First-principles data

1. CdBi2 [Pnnm], reaction: uptake_O2: the RPA on a reaction (on r2SCAN's orbitals, with some energies from r2SCAN+rVV10) (remark: from its rivals) RPA energy released on O₂ uptake 5.09 eV per molecule